Formula, Symmetry, System, Method, Remark, on-site spring constant k_min of manganese in the most compliant direction [eV/Å²], on-site IFC of Mn (intermediate axis) [eV/Å²], Largest eigenvalue of the on-site force-constant matrix of Mn [eV/Å²]
4H-SiC, -, "Mn dopant on a C site, 4H structure, Mn relaxed from the quasi-cubic C site to an interstitial-like position next to the vacancy, defect charge +2, 3 unpaired spins", DFT-HSE06, "from a small supercell, whose images affect the defect strongly", 14.6, 24.2, 24.3
wurtzite GaN, P63mc, "Mn on Ga's site, neutral, 4 unpaired electrons", DFT-HSE06, "from a small supercell, whose images affect the defect strongly", 9.5, 15.7, 17.2
zinc-blende Ge₀.₅Si₀.₅, -, "Mn_Si defect, neutral defect with 3 unpaired electrons, host modeled as ordered", DFT-r2SCAN, "rough, as its electronic state depends on the k-points; sensitive to a small gap between the defect's levels", 8.1, 8.1, 10.7